Within r2SCAN meta-GGA, rhombohedral Ir₃Pd [R3̄m, rhombohedral] is found to have a density of states within about 0.2 eV of the Fermi energy of 1.038 states/eV per atom and a ⟨vF⟩ of 5.048 10⁵ m/s.
Within HSE06 hybrid DFT, monoclinic KAgAlF₆ [C2, monoclinic] is found to have a density of states within about 0.2 eV of the Fermi energy of 0.548 states/eV per atom.
When unstrained MnRh (tetragonal CuAu (L1_0) type, P4/mmm) is measured, the ordered moment is 2.3 μB (for Mn, 77 K, neutron diffraction). Within HSEsol, MnRh [Pm-3m] (+0.8% biaxial strain in the (110) plane) is found to have a density of states within about 0.2 eV of the Fermi energy of 0.685 states/eV per atom, a spin polarization around the Fermi energy of 42.28 %, a max. atomic spin moment ms of 4.180 μ_B, a ΔE vs. the undeformed cell of 1.100 meV per atom and a mean biaxial stress (tension positive) of 1.731 GPa.
Within rev-vdW-DF2, tetragonal PtPd₂Cd [P4/mmm, tetragonal] is found to have a density of states within about 0.2 eV of the Fermi energy of 0.916 states/eV per atom, a ⟨vF⟩ of 3.617 10⁵ m/s, an isotropic shear modulus μ (Hill approximation) of 43.21 GPa, a modulus of elasticity (Hill average) of 119.2 GPa, a C11 of 202.8 GPa and a C12 of 130.9 GPa.
cubic PtLiAgSb [F4̄3m, cubic] (lattice parameters set to PtPdAgSb values) was studied in LAK, where its density of states within about 0.2 eV of the Fermi energy equals 0.289 states/eV per atom and its ⟨vF⟩ equals 8.607 10⁵ m/s.
Within HSE06 hybrid DFT, Mo₂GaC MAX phase [P6₃/mmc, hexagonal] ([11̄00] axis strained by +2%, remaining dimensions unchanged) is found to have a density of states within about 0.2 eV of the Fermi energy of 0.451 states/eV per atom, a ΔE vs. the undeformed cell of 5.194 meV per atom and a σ_uniaxial (tensile > 0) of 6.064 GPa.
tetragonal TiVRu₂Si₄ [P4/mmm, tetragonal] was studied in DFT (PBEsol), where its density of states within about 0.2 eV of the Fermi energy equals 0.591 states/eV per atom, its isotropic shear modulus μ (Hill approximation) equals 63.53 GPa, its modulus of elasticity (Hill average) equals 173.0 GPa, its C11 equals 307.9 GPa, its C12 equals 165.9 GPa and its C13 equals 154.0 GPa.
orthorhombic TaVCo₆ [Cmmm, orthorhombic] was studied in r2SCAN meta-GGA (remark: doubtful), where its density of states within about 0.2 eV of the Fermi energy equals 0.908 states/eV per atom, its spin polarization around the Fermi energy equals -62.34 % and its max. atomic spin moment ms equals 1.523 μ_B.
PdPtIn2 [Fm-3m] was studied in BEEF-vdW, where its density of states within about 0.2 eV of the Fermi energy equals 0.394 states/eV per atom, its ⟨vF⟩ equals 9.317 10⁵ m/s, its isotropic shear modulus μ (Hill approximation) equals 24.86 GPa, its modulus of elasticity (Hill average) equals 69.42 GPa, its C11 equals 127.9 GPa and its C12 equals 103.5 GPa.
Within HSE06 hybrid DFT, cubic VW [Fd3̄m, cubic] (biaxially strained by +1.5% in the (111) plane, cell otherwise fixed) is found to have a density of states within about 0.2 eV of the Fermi energy of 0.775 states/eV per atom, a ⟨vF⟩ of 5.935 10⁵ m/s, a ΔE vs. the undeformed cell of 9.624 meV per atom and a mean biaxial stress (tension positive) of 6.913 GPa.
Within vdW-DF3-opt1, tetragonal LaNi₃Si [P4mm, tetragonal] (lattice parameters set to LaPd₃Si values) is found to have a density of states within about 0.2 eV of the Fermi energy of 0.843 states/eV per atom.
Sn2Si3 [Imm2] was studied in DFT (PBEsol), where its density of states within about 0.2 eV of the Fermi energy equals 0.078 states/eV per atom.
Within DFT-LDA, hexagonal NbRu₂ [P6̄m2, hexagonal] is found to have a density of states within about 0.2 eV of the Fermi energy of 1.004 states/eV per atom.
hexagonal ordered Ba₀.₅Sr₀.₅ [P6₃/mmc, hexagonal] was studied in HSE06 hybrid DFT, where its density of states within about 0.2 eV of the Fermi energy equals 1.169 states/eV per atom.
orthorhombic Ti₃Ir₂CuGa₂Al [Amm2, orthorhombic] was studied in DFT-LDA, where its density of states within about 0.2 eV of the Fermi energy equals 0.438 states/eV per atom.
tetragonal BaCuSn [P4/nmm, tetragonal] (lattice parameters set to CaCuSn values) was studied in WC (remark: doubtful), where its density of states within about 0.2 eV of the Fermi energy equals 0.487 states/eV per atom.
CaPtGe [Imm2] (at 3 GPa) was studied in HSEsol, where its density of states within about 0.2 eV of the Fermi energy equals 0.293 states/eV per atom.
Within DFT-LDA, orthorhombic TaGe [Cmcm, orthorhombic] is found to have a density of states within about 0.2 eV of the Fermi energy of 0.630 states/eV per atom.
Within HISS, tetragonal VRe₂ [I4/mmm, tetragonal] is found to have a density of states within about 0.2 eV of the Fermi energy of 0.453 states/eV per atom and a ⟨vF⟩ of 8.029 10⁵ m/s.
tetragonal Sc₂SiSe [P4/mmm, tetragonal] was studied in DFT (PBEsol), where its density of states within about 0.2 eV of the Fermi energy equals 0.249 states/eV per atom, its ⟨vF⟩ equals 4.904 10⁵ m/s, its polarization-averaged intraband plasma energy equals 3.245 eV, its ħω_p,ab equals 3.148 eV, its c-axis Drude plasma frequency equals 3.433 eV and its direction-averaged ρλ equals 27.02 10⁻¹⁶ Ω m².
Within DFT-LDA, Pt [Fm-3m] (+3% uniaxial strain along [001], other dimensions held) is found to have a density of states within about 0.2 eV of the Fermi energy of 1.803 states/eV per atom, a ⟨vF⟩ of 4.257 10⁵ m/s, a ΔE vs. the undeformed cell of 14.99 meV per atom and a σ_uniaxial (tensile > 0) of 10.40 GPa.
Within r2SCAN meta-GGA, trigonal GaB₂As₃ [P3m1, trigonal] (lattice parameters set to GaB₂P₃ values) is found to have a density of states within about 0.2 eV of the Fermi energy of 0.056 states/eV per atom.
Within DFT-LDA, monoclinic HfZrS₃Te [Cm, monoclinic] (under biaxial strain of -1.5% in the (100) plane) is found to have a density of states within about 0.2 eV of the Fermi energy of 0.145 states/eV per atom.
Zr2WMo [P4mm] was studied in r²SCAN+SOC, where its density of states within about 0.2 eV of the Fermi energy equals 0.972 states/eV per atom.